[RPBE on rescaled rev-vdW-DF2 geometries] Mo substituting for one Rh atom at a depth of 3.7 Å in Rh(100) (remark: the same calculation in rev-vdW-DF2 missed its lab check on pure metals): substitutional energy of Mo at the Rh site (μ_Mo and μ_Rh from the pure solids) = -0.78 eV
[BEEF-vdW on rescaled rev-vdW-DF2 geometries] As substituting for one Ru atom at a depth of 0.7 Å in Ru(10-10), As does not stay on-site when relaxed (remark: the same calculation in rev-vdW-DF2 missed its lab check on pure metals): substitution energy of As for Ru (As referenced to gas-phase AsH3 minus 3/2 H2, Ru to solid Ru) = -1.92 eV, seg. energy (ref. like site at depth 4.6 Å, negative favors this site) = -2.04 eV
[RPBE on rescaled rev-vdW-DF2 geometries] Ru in place of one Si atom in the top plane of the Si-terminated C54-TiSi2(111) surface, axes a < b < c (remark: the same calculation in rev-vdW-DF2 missed its lab check on pure metals; the clean surface is partly reconstructed): substitutional energy of Ru at the Si site (μ_Ru and μ_Si from the pure solids) = 0.87 eV, seg. energy (ref. like site at depth 4.4 Å, negative favors this site) = -0.08 eV
[rev-vdW-DF2] single F-for-Ti substitution 4.2 Å under the Al-terminated (110) face of γ-phase TiAl, hkl relative to the 4-atom cell axes, relaxed F position is off-site (remark: this method missed its lab check on pure metals): F_Ti defect formation energy with chemical potentials fixed by gas-phase HF minus ½ H2 for F and the elemental solid for Ti = 1.48 eV
[BEEF-vdW on rescaled rev-vdW-DF2 geometries] O in place of one Zr atom 4.3 Å below the Si-terminated ZrSi2(021) surface, axes c < a < b, O relaxes off the site (remark: the same calculation in rev-vdW-DF2 missed its lab check on pure metals): incorporation energy of O in place of Zr (vs. gaseous H2O less H2 for O, crystalline Zr for the removed atom) = 4.19 eV, seg. energy (ref. like site at depth 4.6 Å, negative favors this site) = -0.16 eV
[rev-vdW-DF2] Si-terminated PtSi(011) surface with one Si atom at 5.1 Å depth replaced by As, unit cell with b < a < c (remark: this method missed its lab check on pure metals): substitution energy of As for Si (As referenced to gas-phase AsH3 minus 3/2 H2, Si to solid Si) = 0.33 eV
[rev-vdW-DF2] W in place of one Si atom 4.4 Å below the Si-terminated tetragonal WSi2(112) surface (remark: this method missed its lab check on pure metals): substitutional energy of W at the Si site (μ_W and μ_Si from the pure solids) = 2.30 eV
[RPBE on rescaled rev-vdW-DF2 geometries] germanium substituted for one ruthenium atom 4.2 Å beneath the CsCl-type RuSi(110) surface terminated by both ruthenium and silicon (remark: the same calculation in rev-vdW-DF2 missed its lab check on pure metals): substitutional energy of Ge at the Ru site (μ_Ge and μ_Ru from the pure solids) = 4.03 eV
[rev-vdW-DF2] Sb substituting for one Co atom at a depth of 3.0 Å in Co/Si-terminated CoSi(100) (remark: this method missed its lab check on pure metals; the clean slab may be magnetic; run without spin, though it may be magnetic; metastable, as a structure with a displaced host atom lies over 1 eV lower): E_sub (Sb from SbH3(g) − 3/2 H2(g), Co to FM bulk Co) = 3.14 eV
[rev-vdW-DF2] In substituting for one Cu atom at a depth of 1.8 Å in Cu(100) (remark: this method missed its lab check on pure metals): substitution energy of In for Cu (In referenced to gas-phase InH3 minus 3/2 H2, Cu to solid Cu) = -1.62 eV, seg. energy (ref. like site at depth 5.4 Å, negative favors this site) = 0.13 eV
[BEEF-vdW on rescaled rev-vdW-DF2 geometries] B substituting for one Mo atom at a depth of 2.5 Å in Mo(111) (remark: the same calculation in rev-vdW-DF2 missed its lab check on pure metals): substitution energy of B for Mo (B referenced to gas-phase BH3 minus 3/2 H2, Mo to solid Mo) = 0.18 eV, seg. energy (ref. like site at depth 5.2 Å, negative favors this site) = -1.17 eV
[RPBE on rescaled rev-vdW-DF2 geometries] Cl in place of one Mo atom 1.7 Å below the Si-terminated hexagonal MoSi2(10-11) surface, Cl relaxes off the site (remark: the same calculation in rev-vdW-DF2 missed its lab check on pure metals; a host atom moved far off its site; metastable, as a structure with a displaced host atom lies lower): Cl_Mo defect formation energy with chemical potentials fixed by gas-phase HCl minus ½ H2 for Cl and the elemental solid for Mo = 2.32 eV